Relaxed structures from a DFT study of Si3H8 adsorbed on Co/Si-terminated CoSi(100) precovered with 1.9 (Cp) per nm²

They can include metastable forms and reference structures, such as a clean host or a free molecule. Learned potentials proposed many of the starting structures, and made any amorphous part.

A slab (C15Co64H23Si67), relaxed in rev-vdW-DF2 with the first 64 atoms held:
169
Lattice="12.4992 0 0 0 12.4992 0 0 0 25" pbc="T T F"
Co 0 2.219 6
Co 6.25 2.219 6
Co 3.125 5.344 6
Co 9.374 5.344 6
Co 0 8.469 6
Co 6.25 8.469 6
Co 3.125 11.594 6
Co 9.374 11.594 6
Si 0.983 0 6.055
Si 7.232 0 6.055
Si 4.107 3.125 6.055
Si 10.357 3.125 6.055
Si 0.983 6.25 6.055
Si 7.232 6.25 6.055
Si 4.107 9.374 6.055
Si 10.357 9.374 6.055
Si 4.687 0.58 6.874
Si 10.937 0.58 6.874
Co 2.468 1.562 6.929
Co 8.718 1.562 6.929
Si 1.562 3.704 6.874
Si 7.812 3.704 6.874
Co 5.593 4.687 6.929
Co 11.842 4.687 6.929
Si 4.687 6.829 6.874
Si 10.937 6.829 6.874
Co 2.468 7.812 6.929
Co 8.718 7.812 6.929
Si 1.562 9.954 6.874
Si 7.812 9.954 6.874
Co 5.593 10.937 6.929
Co 11.842 10.937 6.929
Co 4.687 2.468 8.21
Co 10.937 2.468 8.21
Co 1.562 5.593 8.21
Co 7.812 5.593 8.21
Co 4.687 8.718 8.21
Co 10.937 8.718 8.21
Co 1.562 11.842 8.21
Co 7.812 11.842 8.21
Si 0.58 1.562 8.264
Si 6.829 1.562 8.264
Si 3.704 4.687 8.264
Si 9.954 4.687 8.264
Si 0.58 7.812 8.264
Si 6.829 7.812 8.264
Si 3.704 10.937 8.264
Si 9.954 10.937 8.264
Co 5.344 0 9.139
Co 11.594 0 9.139
Si 3.125 0.983 9.084
Si 9.374 0.983 9.084
Co 2.219 3.125 9.139
Co 8.469 3.125 9.139
Si 0 4.107 9.084
Si 6.25 4.107 9.084
Co 5.344 6.25 9.139
Co 11.594 6.25 9.139
Si 3.125 7.232 9.084
Si 9.374 7.232 9.084
Co 2.219 9.374 9.139
Co 8.469 9.374 9.139
Si 0 10.357 9.084
Si 6.25 10.357 9.084
Co 0.018 2.213 10.413
Co 6.257 2.225 10.423
Co 3.136 5.348 10.413
Co 9.386 5.35 10.417
Co 0.023 8.471 10.42
Co 6.269 8.477 10.412
Co 3.14 11.609 10.425
Co 9.397 11.606 10.416
Si 7.235 0.011 10.482
Si 4.098 3.111 10.515
Si 10.351 3.115 10.498
Si 7.237 6.243 10.482
Si 0.988 6.251 10.479
Si 4.112 9.383 10.48
Si 10.367 9.379 10.478
Si 0.988 12.497 10.508
Si 4.691 0.553 11.327
Si 10.948 0.562 11.29
Si 1.576 3.693 11.32
Si 7.833 3.674 11.322
Co 5.572 4.686 11.341
Co 11.842 4.663 11.288
Si 4.7 6.814 11.295
Si 10.944 6.804 11.299
Co 2.486 7.811 11.322
Co 8.722 7.805 11.34
Si 1.58 9.93 11.338
Si 7.852 9.936 11.287
Co 5.586 10.926 11.34
Co 11.866 10.891 11.321
Co 2.471 1.544 11.392
Co 8.723 1.535 11.378
Co 4.699 2.415 12.628
Co 10.963 2.46 12.599
Co 1.602 5.63 12.581
Co 7.845 5.58 12.582
Co 4.744 8.704 12.58
Co 10.974 8.712 12.565
Co 1.608 11.81 12.601
Co 7.855 11.805 12.553
Si 6.846 1.495 12.826
Si 6.856 7.727 12.798
Si 0.591 7.817 12.81
Si 0.615 1.546 12.856
Si 3.72 4.638 12.87
Si 9.967 4.639 12.887
Si 3.705 10.896 12.867
Si 9.971 10.91 12.857
Co 11.63 12.431 13.331
Si 6.312 4.015 13.42
Si 0.047 4.09 13.41
Co 11.586 6.199 13.417
Si 3.215 7.149 13.431
Si 6.355 10.234 13.417
Co 8.431 3.05 13.528
Co 2.175 3.105 13.527
Si 9.486 7.134 13.473
Co 8.507 9.221 13.536
Co 5.409 12.352 13.529
Si 9.505 0.858 13.598
Co 5.364 6.158 13.569
Co 2.254 9.229 13.568
Si 0.067 10.303 13.598
Si 3.218 0.865 13.693
H 5.366 0.405 14.938
H 5.1 5.497 14.908
H 8.979 9.627 14.924
C 8.198 2.126 15.444
C 1.772 2.263 15.393
Si 7.279 9.059 15.445
H 0.701 2.109 15.526
C 1.694 9.859 15.477
Si 5.752 11.246 15.514
C 9.182 1.009 15.592
C 2.758 1.147 15.638
H 7.127 1.972 15.581
Si 6.032 7.015 15.591
C 0.192 9.995 15.572
C 8.888 3.341 15.689
C 2.442 3.49 15.66
C 2.018 8.493 15.691
H 2.365 10.685 15.705
H 1.946 4.448 15.813
H 8.412 4.302 15.886
H 8.85 0.038 15.979
C 0.776 7.785 15.997
H 3 8.153 16.022
C 12.227 8.66 15.969
H 2.375 0.221 16.086
C 10.391 1.647 16.125
C 10.236 3.006 16.121
H 11.179 8.407 16.129
H 12.28 10.866 16.102
C 3.741 3.171 16.238
H 0.709 6.718 16.212
C 3.895 1.819 16.299
H 7.006 6.144 16.349
H 4.553 10.808 16.299
H 11.307 1.104 16.36
H 10.997 3.739 16.388
H 6.744 11.828 16.476
H 4.461 3.913 16.586
H 4.946 7.296 16.602
H 4.767 1.305 16.703
H 7.811 9.42 16.815

A slab (C15Co64H23Si67), relaxed in rev-vdW-DF2 with the first 64 atoms held:
169
Lattice="12.4992 0 0 0 12.4992 0 0 0 25" pbc="T T F"
Co 0 2.219 6
Co 6.25 2.219 6
Co 3.125 5.344 6
Co 9.374 5.344 6
Co 0 8.469 6
Co 6.25 8.469 6
Co 3.125 11.594 6
Co 9.374 11.594 6
Si 0.983 0 6.055
Si 7.232 0 6.055
Si 4.107 3.125 6.055
Si 10.357 3.125 6.055
Si 0.983 6.25 6.055
Si 7.232 6.25 6.055
Si 4.107 9.374 6.055
Si 10.357 9.374 6.055
Si 4.687 0.58 6.874
Si 10.937 0.58 6.874
Co 2.468 1.562 6.929
Co 8.718 1.562 6.929
Si 1.562 3.704 6.874
Si 7.812 3.704 6.874
Co 5.593 4.687 6.929
Co 11.842 4.687 6.929
Si 4.687 6.829 6.874
Si 10.937 6.829 6.874
Co 2.468 7.812 6.929
Co 8.718 7.812 6.929
Si 1.562 9.954 6.874
Si 7.812 9.954 6.874
Co 5.593 10.937 6.929
Co 11.842 10.937 6.929
Co 4.687 2.468 8.21
Co 10.937 2.468 8.21
Co 1.562 5.593 8.21
Co 7.812 5.593 8.21
Co 4.687 8.718 8.21
Co 10.937 8.718 8.21
Co 1.562 11.842 8.21
Co 7.812 11.842 8.21
Si 0.58 1.562 8.264
Si 6.829 1.562 8.264
Si 3.704 4.687 8.264
Si 9.954 4.687 8.264
Si 0.58 7.812 8.264
Si 6.829 7.812 8.264
Si 3.704 10.937 8.264
Si 9.954 10.937 8.264
Co 5.344 0 9.139
Co 11.594 0 9.139
Si 3.125 0.983 9.084
Si 9.374 0.983 9.084
Co 2.219 3.125 9.139
Co 8.469 3.125 9.139
Si 0 4.107 9.084
Si 6.25 4.107 9.084
Co 5.344 6.25 9.139
Co 11.594 6.25 9.139
Si 3.125 7.232 9.084
Si 9.374 7.232 9.084
Co 2.219 9.374 9.139
Co 8.469 9.374 9.139
Si 0 10.357 9.084
Si 6.25 10.357 9.084
Co 0.011 2.224 10.417
Co 6.258 2.224 10.425
Co 3.139 5.343 10.408
Co 9.381 5.332 10.412
Co 0.021 8.476 10.413
Co 6.263 8.469 10.419
Co 3.147 11.617 10.423
Co 9.397 11.613 10.421
Si 0.992 0.015 10.501
Si 7.234 0.018 10.49
Si 4.104 3.106 10.505
Si 10.357 3.103 10.505
Si 0.983 6.258 10.479
Si 7.228 6.252 10.479
Si 4.108 9.365 10.492
Si 10.367 9.377 10.475
Si 10.955 0.549 11.348
Si 1.571 3.696 11.285
Si 7.824 3.679 11.307
Co 5.583 4.671 11.332
Co 11.827 4.688 11.336
Si 4.696 6.795 11.338
Si 10.943 6.824 11.295
Co 2.478 7.774 11.315
Co 8.724 7.786 11.292
Si 7.827 9.924 11.289
Si 1.585 9.953 11.275
Co 5.597 10.917 11.331
Co 11.871 10.928 11.317
Si 4.703 0.544 11.37
Co 2.464 1.56 11.375
Co 8.717 1.554 11.387
Co 4.703 2.427 12.626
Co 10.961 2.413 12.624
Co 1.584 5.596 12.565
Co 7.836 5.587 12.576
Co 4.708 8.675 12.582
Co 10.979 8.715 12.57
Co 7.867 11.817 12.556
Co 1.649 11.868 12.612
Si 3.697 4.687 12.811
Si 9.94 4.654 12.788
Si 9.982 10.915 12.775
Si 0.597 1.486 12.879
Si 6.854 1.5 12.898
Si 6.843 7.746 12.883
Si 0.602 7.768 12.871
Si 3.753 10.927 12.855
Co 2.213 9.339 13.338
Si 0.046 4.02 13.428
Si 6.322 3.997 13.425
Si 9.428 7.2 13.432
Co 8.482 9.304 13.414
Si 6.37 10.216 13.425
Si 0.132 10.264 13.416
Co 2.202 3.081 13.499
Co 11.557 6.168 13.527
Co 8.508 3.038 13.562
Co 5.384 6.081 13.555
Si 3.152 7.191 13.577
Co 5.455 12.312 13.559
Co 11.641 12.336 13.562
Si 9.409 0.848 13.673
Si 3.168 0.955 13.696
H 7.96 2.728 14.939
H 2.831 3.176 14.885
H 11.764 6.669 14.956
Si 11.429 4.933 15.436
C 4.434 5.952 15.438
C 4.555 11.991 15.407
C 11.033 0.341 15.476
Si 1.199 3.483 15.499
C 9.526 0.246 15.577
C 3.439 0.482 15.641
Si 9.302 3.859 15.569
H 4.271 4.888 15.623
C 3.319 6.951 15.567
H 4.402 10.924 15.57
C 11.57 11.525 15.617
C 5.78 0.172 15.661
C 5.654 6.643 15.668
H 11.56 1.251 15.761
H 6.736 12.182 15.828
H 6.61 6.165 15.883
C 10.452 10.626 15.908
C 9.281 11.326 15.886
H 2.358 6.637 15.988
H 0.091 11.33 15.954
H 2.495 0.115 16.066
H 8.44 4.97 16.119
C 5.329 8.001 16.07
C 3.971 8.167 16.068
H 10.552 9.555 16.088
H 8.296 10.891 16.056
H 9.024 0.977 16.223
C 5.463 1.475 16.223
C 4.11 1.622 16.291
H 6.068 8.759 16.331
H 3.43 9.085 16.302
H 0.84 2.305 16.356
H 1.746 4.541 16.407
H 6.204 2.203 16.559
H 3.598 2.496 16.693
H 9.447 2.922 16.743
H 11.871 5.417 16.797

A slab (C15Co64H23Si67), relaxed in rev-vdW-DF2 with the first 64 atoms held:
169
Lattice="12.4992 0 0 0 12.4992 0 0 0 25" pbc="T T F"
Co 0 2.219 6
Co 6.25 2.219 6
Co 3.125 5.344 6
Co 9.374 5.344 6
Co 0 8.469 6
Co 6.25 8.469 6
Co 3.125 11.594 6
Co 9.374 11.594 6
Si 0.983 0 6.055
Si 7.232 0 6.055
Si 4.107 3.125 6.055
Si 10.357 3.125 6.055
Si 0.983 6.25 6.055
Si 7.232 6.25 6.055
Si 4.107 9.374 6.055
Si 10.357 9.374 6.055
Si 4.687 0.58 6.874
Si 10.937 0.58 6.874
Co 2.468 1.562 6.929
Co 8.718 1.562 6.929
Si 1.562 3.704 6.874
Si 7.812 3.704 6.874
Co 5.593 4.687 6.929
Co 11.842 4.687 6.929
Si 4.687 6.829 6.874
Si 10.937 6.829 6.874
Co 2.468 7.812 6.929
Co 8.718 7.812 6.929
Si 1.562 9.954 6.874
Si 7.812 9.954 6.874
Co 5.593 10.937 6.929
Co 11.842 10.937 6.929
Co 4.687 2.468 8.21
Co 10.937 2.468 8.21
Co 1.562 5.593 8.21
Co 7.812 5.593 8.21
Co 4.687 8.718 8.21
Co 10.937 8.718 8.21
Co 1.562 11.842 8.21
Co 7.812 11.842 8.21
Si 0.58 1.562 8.264
Si 6.829 1.562 8.264
Si 3.704 4.687 8.264
Si 9.954 4.687 8.264
Si 0.58 7.812 8.264
Si 6.829 7.812 8.264
Si 3.704 10.937 8.264
Si 9.954 10.937 8.264
Co 5.344 0 9.139
Co 11.594 0 9.139
Si 3.125 0.983 9.084
Si 9.374 0.983 9.084
Co 2.219 3.125 9.139
Co 8.469 3.125 9.139
Si 0 4.107 9.084
Si 6.25 4.107 9.084
Co 5.344 6.25 9.139
Co 11.594 6.25 9.139
Si 3.125 7.232 9.084
Si 9.374 7.232 9.084
Co 2.219 9.374 9.139
Co 8.469 9.374 9.139
Si 0 10.357 9.084
Si 6.25 10.357 9.084
Co 0.016 2.233 10.416
Co 6.275 2.223 10.42
Co 9.401 5.343 10.417
Co 3.14 5.37 10.425
Co 0.009 8.464 10.417
Co 6.248 8.456 10.42
Co 3.147 11.604 10.412
Co 9.383 11.599 10.413
Si 0.991 0.013 10.468
Si 7.241 0 10.494
Si 4.114 3.133 10.481
Si 10.364 3.118 10.499
Si 0.987 6.263 10.504
Si 7.234 6.255 10.477
Si 4.098 9.354 10.509
Si 10.349 9.36 10.49
Si 4.711 0.558 11.294
Si 10.947 0.559 11.313
Co 2.475 1.568 11.345
Si 1.588 3.702 11.308
Si 7.859 3.68 11.3
Co 5.602 4.679 11.309
Co 11.855 4.681 11.344
Si 10.945 6.789 11.345
Co 8.715 7.776 11.321
Si 1.562 9.942 11.283
Si 7.801 9.938 11.283
Co 5.601 10.897 11.304
Co 11.826 10.932 11.306
Co 8.745 1.535 11.366
Si 4.693 6.795 11.37
Co 2.445 7.809 11.398
Co 1.602 11.834 12.544
Co 10.96 2.433 12.609
Co 4.748 2.473 12.58
Co 1.62 5.584 12.613
Co 7.873 5.596 12.559
Co 4.675 8.675 12.627
Co 10.938 8.672 12.582
Co 7.86 11.841 12.592
Si 0.589 1.528 12.799
Si 6.872 1.52 12.809
Si 9.965 4.654 12.834
Si 3.735 10.894 12.848
Si 3.726 4.66 12.853
Si 0.575 7.744 12.882
Si 6.823 7.759 12.88
Si 9.986 10.909 12.867
Co 8.432 9.339 13.349
Si 3.264 0.897 13.445
Si 0.085 4.003 13.44
Si 6.385 3.992 13.375
Si 0.006 10.239 13.399
Co 5.352 12.429 13.406
Co 8.474 3.045 13.537
Co 5.447 6.026 13.547
Co 2.14 9.397 13.526
Si 6.32 10.28 13.453
Co 11.701 12.367 13.509
Si 9.467 0.836 13.641
Co 2.238 2.987 13.551
Co 11.641 6.08 13.58
Si 9.391 7.198 13.576
Si 3.148 7.236 13.698
H 11.297 0.035 14.941
H 2.543 3.535 14.941
H 2.185 8.829 14.914
C 4.538 5.707 15.382
Si 0.527 12.453 15.432
C 9.104 2.414 15.479
C 10.658 5.965 15.455
Si 2.064 10.612 15.5
C 8.965 0.918 15.566
Si 1.614 2.111 15.6
H 4.335 4.648 15.556
C 5.789 6.337 15.635
C 3.464 6.744 15.614
C 9.564 6.987 15.565
H 10.057 2.906 15.67
C 7.822 2.987 15.672
H 10.474 4.911 15.657
C 11.89 6.63 15.688
H 6.719 5.803 15.82
H 3.433 11.157 15.831
C 7.553 0.707 15.924
H 0.326 6.124 15.928
C 6.894 1.9 15.985
H 7.665 4.021 15.978
H 8.605 6.699 16.008
C 10.242 8.2 16.046
H 2.529 6.415 16.089
C 11.594 8.001 16.067
H 7.107 12.224 16.077
H 9.708 0.369 16.159
H 5.831 2.033 16.189
C 5.533 7.663 16.172
C 4.189 7.877 16.228
H 9.732 9.145 16.244
H 0.532 2.949 16.252
H 12.344 8.745 16.334
H 6.305 8.369 16.479
H 3.716 8.788 16.587
H 2.657 1.931 16.674
H 1.659 9.894 16.772
H 12.336 12.334 16.787

A slab (C15Co64H23Si67), relaxed in rev-vdW-DF2 with the first 64 atoms held:
169
Lattice="12.4992 0 0 0 12.4992 0 0 0 25" pbc="T T F"
Co 0 2.219 6
Co 6.25 2.219 6
Co 3.125 5.344 6
Co 9.374 5.344 6
Co 0 8.469 6
Co 6.25 8.469 6
Co 3.125 11.594 6
Co 9.374 11.594 6
Si 0.983 0 6.055
Si 7.232 0 6.055
Si 4.107 3.125 6.055
Si 10.357 3.125 6.055
Si 0.983 6.25 6.055
Si 7.232 6.25 6.055
Si 4.107 9.374 6.055
Si 10.357 9.374 6.055
Si 4.687 0.58 6.874
Si 10.937 0.58 6.874
Co 2.468 1.562 6.929
Co 8.718 1.562 6.929
Si 1.562 3.704 6.874
Si 7.812 3.704 6.874
Co 5.593 4.687 6.929
Co 11.842 4.687 6.929
Si 4.687 6.829 6.874
Si 10.937 6.829 6.874
Co 2.468 7.812 6.929
Co 8.718 7.812 6.929
Si 1.562 9.954 6.874
Si 7.812 9.954 6.874
Co 5.593 10.937 6.929
Co 11.842 10.937 6.929
Co 4.687 2.468 8.21
Co 10.937 2.468 8.21
Co 1.562 5.593 8.21
Co 7.812 5.593 8.21
Co 4.687 8.718 8.21
Co 10.937 8.718 8.21
Co 1.562 11.842 8.21
Co 7.812 11.842 8.21
Si 0.58 1.562 8.264
Si 6.829 1.562 8.264
Si 3.704 4.687 8.264
Si 9.954 4.687 8.264
Si 0.58 7.812 8.264
Si 6.829 7.812 8.264
Si 3.704 10.937 8.264
Si 9.954 10.937 8.264
Co 5.344 0 9.139
Co 11.594 0 9.139
Si 3.125 0.983 9.084
Si 9.374 0.983 9.084
Co 2.219 3.125 9.139
Co 8.469 3.125 9.139
Si 0 4.107 9.084
Si 6.25 4.107 9.084
Co 5.344 6.25 9.139
Co 11.594 6.25 9.139
Si 3.125 7.232 9.084
Si 9.374 7.232 9.084
Co 2.219 9.374 9.139
Co 8.469 9.374 9.139
Si 0 10.357 9.084
Si 6.25 10.357 9.084
Co 0.015 2.224 10.414
Co 6.265 2.223 10.414
Co 3.143 5.346 10.413
Co 9.387 5.338 10.416
Co 0.023 8.476 10.42
Co 6.26 8.478 10.43
Co 3.139 11.6 10.419
Co 9.389 11.603 10.418
Si 4.112 3.128 10.472
Si 10.369 3.122 10.485
Si 0.99 6.253 10.489
Si 7.228 6.26 10.478
Si 4.11 9.364 10.514
Si 10.36 9.379 10.484
Si 0.979 12.493 10.5
Si 7.231 12.492 10.5
Si 4.708 0.565 11.308
Si 10.963 0.555 11.327
Co 2.453 1.565 11.335
Co 8.72 1.565 11.339
Si 1.577 3.691 11.294
Si 7.835 3.694 11.29
Co 5.6 4.681 11.314
Co 11.847 4.689 11.346
Si 10.951 6.817 11.298
Co 2.491 7.761 11.336
Co 8.723 7.78 11.294
Si 1.575 9.931 11.29
Si 7.809 9.923 11.309
Si 4.703 6.794 11.357
Co 5.597 10.913 11.385
Co 11.847 10.91 11.374
Co 4.726 2.492 12.573
Co 10.989 2.473 12.597
Co 1.605 5.569 12.587
Co 7.846 5.596 12.58
Co 4.727 8.671 12.615
Co 10.981 8.691 12.565
Co 1.586 11.823 12.604
Co 7.84 11.816 12.597
Si 3.705 4.668 12.801
Si 9.946 4.666 12.796
Si 3.745 10.903 12.843
Si 9.972 10.894 12.812
Si 0.59 1.485 12.876
Si 6.862 1.51 12.851
Si 0.606 7.774 12.867
Si 6.828 7.764 12.913
Co 2.251 9.311 13.34
Si 3.199 0.9 13.407
Si 9.456 0.896 13.435
Si 6.361 3.986 13.389
Si 9.435 7.188 13.43
Co 8.496 9.282 13.387
Si 0.083 4.02 13.459
Co 11.572 6.162 13.541
Co 11.569 12.415 13.543
Co 5.326 12.483 13.502
Co 2.235 2.996 13.558
Co 8.518 3.016 13.554
Co 5.402 6.019 13.59
Si 3.195 7.202 13.635
Si 0.118 10.215 13.576
Si 6.37 10.261 13.634
H 7.952 2.705 14.922
H 2.786 2.835 14.998
H 11.756 6.66 14.976
H 4.008 4.631 15.409
Si 11.425 4.912 15.43
C 4.322 5.674 15.374
Si 1.227 3.49 15.536
C 11.302 11.413 15.451
C 5.114 11.726 15.455
C 5.828 0.437 15.643
Si 9.414 3.633 15.587
C 3.34 6.794 15.595
C 12.233 10.255 15.565
C 6.084 10.608 15.624
H 10.224 11.306 15.555
H 4.046 11.589 15.631
C 12.037 0.087 15.748
H 5.369 1.415 15.793
C 5.606 6.136 15.764
H 11.861 9.27 15.866
H 11.589 1.054 15.967
H 6.469 5.501 15.962
H 2.345 6.553 15.987
C 7.173 0.096 16.089
H 5.732 9.675 16.053
C 0.965 10.816 16.122
C 7.307 11.236 16.125
C 0.868 12.181 16.164
C 4.129 7.824 16.288
H 1.861 10.229 16.328
H 1.666 0.368 16.448
H 7.941 0.823 16.353
H 8.525 4.533 16.413
H 1.785 4.603 16.355
C 5.44 7.443 16.356
H 8.214 10.683 16.375
H 0.782 2.426 16.479
H 9.774 2.512 16.533
H 3.718 8.776 16.623
H 11.879 5.357 16.8
H 6.264 8.003 16.797

A slab (C15Co64H23Si67), relaxed in rev-vdW-DF2 with the first 64 atoms held:
169
Lattice="12.4992 0 0 0 12.4992 0 0 0 30" pbc="T T F"
Co 0 2.219 6
Co 6.25 2.219 6
Co 3.125 5.344 6
Co 9.374 5.344 6
Co 0 8.469 6
Co 6.25 8.469 6
Co 3.125 11.594 6
Co 9.374 11.594 6
Si 0.983 0 6.055
Si 7.232 0 6.055
Si 4.107 3.125 6.055
Si 10.357 3.125 6.055
Si 0.983 6.25 6.055
Si 7.232 6.25 6.055
Si 4.107 9.374 6.055
Si 10.357 9.374 6.055
Si 4.687 0.58 6.874
Si 10.937 0.58 6.874
Co 2.468 1.562 6.929
Co 8.718 1.562 6.929
Si 1.562 3.704 6.874
Si 7.812 3.704 6.874
Co 5.593 4.687 6.929
Co 11.842 4.687 6.929
Si 4.687 6.829 6.874
Si 10.937 6.829 6.874
Co 2.468 7.812 6.929
Co 8.718 7.812 6.929
Si 1.562 9.954 6.874
Si 7.812 9.954 6.874
Co 5.593 10.937 6.929
Co 11.842 10.937 6.929
Co 4.687 2.468 8.21
Co 10.937 2.468 8.21
Co 1.562 5.593 8.21
Co 7.812 5.593 8.21
Co 4.687 8.718 8.21
Co 10.937 8.718 8.21
Co 1.562 11.842 8.21
Co 7.812 11.842 8.21
Si 0.58 1.562 8.264
Si 6.829 1.562 8.264
Si 3.704 4.687 8.264
Si 9.954 4.687 8.264
Si 0.58 7.812 8.264
Si 6.829 7.812 8.264
Si 3.704 10.937 8.264
Si 9.954 10.937 8.264
Co 5.344 0 9.139
Co 11.594 0 9.139
Si 3.125 0.983 9.084
Si 9.374 0.983 9.084
Co 2.219 3.125 9.139
Co 8.469 3.125 9.139
Si 0 4.107 9.084
Si 6.25 4.107 9.084
Co 5.344 6.25 9.139
Co 11.594 6.25 9.139
Si 3.125 7.232 9.084
Si 9.374 7.232 9.084
Co 2.219 9.374 9.139
Co 8.469 9.374 9.139
Si 0 10.357 9.084
Si 6.25 10.357 9.084
Co 0.011 2.221 10.423
Co 6.261 2.213 10.42
Co 3.138 5.34 10.422
Co 9.386 5.347 10.419
Co 0.016 8.476 10.422
Co 6.261 8.478 10.427
Co 3.145 11.596 10.42
Co 9.399 11.599 10.421
Si 0.984 0 10.49
Si 7.237 0.009 10.488
Si 4.106 3.112 10.491
Si 10.355 3.114 10.492
Si 0.981 6.254 10.486
Si 7.232 6.252 10.495
Si 4.112 9.376 10.496
Si 10.362 9.367 10.493
Si 4.702 0.554 11.346
Co 2.473 1.523 11.321
Co 8.723 1.536 11.32
Si 1.568 3.697 11.283
Si 7.806 3.704 11.283
Co 5.604 4.663 11.301
Co 11.843 4.676 11.333
Si 4.693 6.821 11.305
Si 10.953 6.801 11.345
Co 2.485 7.779 11.3
Co 8.729 7.777 11.318
Si 1.578 9.935 11.297
Si 7.83 9.953 11.282
Co 5.611 10.936 11.34
Co 11.86 10.927 11.344
Si 10.955 0.553 11.351
Co 4.7 2.449 12.587
Co 10.947 2.446 12.59
Co 1.61 5.619 12.592
Co 7.862 5.628 12.61
Co 4.735 8.734 12.613
Co 10.958 8.694 12.586
Co 1.625 11.845 12.595
Co 7.882 11.878 12.592
Si 9.974 4.678 12.818
Si 3.732 10.925 12.826
Si 9.994 10.934 12.829
Si 0.583 1.514 12.854
Si 6.832 1.531 12.855
Si 3.738 4.666 12.852
Si 0.592 7.767 12.868
Si 6.864 7.797 12.852
Co 2.201 3.094 13.347
Co 8.477 9.349 13.348
Co 8.434 3.113 13.351
Si 0.101 4.004 13.441
Si 6.329 4.054 13.444
Co 5.338 6.193 13.407
Co 2.226 9.302 13.389
Si 6.39 10.285 13.448
Si 3.219 7.188 13.462
Si 0.119 10.245 13.46
Si 3.163 0.958 13.581
Si 9.409 0.977 13.588
Co 11.648 6.1 13.55
Si 9.429 7.202 13.589
Co 5.399 12.349 13.558
Co 11.66 12.341 13.562
C 10.709 5.938 15.44
C 4.423 12.195 15.443
C 10.687 12.176 15.437
C 3.338 0.725 15.569
C 9.59 0.693 15.574
H 10.561 4.872 15.611
C 9.582 6.92 15.581
H 4.23 11.137 15.619
H 10.507 11.115 15.61
C 11.917 0.346 15.673
C 5.66 0.352 15.672
C 11.92 6.643 15.675
H 0.386 6.179 15.878
H 0.356 12.339 15.898
H 6.592 12.336 15.9
H 2.378 0.436 16.01
H 8.63 0.387 16.004
H 8.616 6.586 15.978
C 5.377 1.723 16.059
C 11.617 1.707 16.084
C 4.026 1.932 16.051
C 10.263 1.896 16.083
C 11.577 7.993 16.087
C 10.216 8.139 16.094
H 3.526 2.883 16.243
H 6.136 2.47 16.292
H 12.368 2.456 16.339
H 9.742 2.828 16.311
H 12.306 8.765 16.338
H 9.667 9.054 16.325
H 9.902 5.641 18.347
H 11.821 4.155 18.359
H 0.683 7.452 18.838
Si 11.028 5.122 19.18
H 10.154 9.16 19.879
Si 12.37 6.882 19.958
H 10.451 4.389 20.347
Si 11.05 8.565 20.917
H 0.82 6.346 20.985
H 11.894 9.651 21.498
H 10.2 7.989 22.001
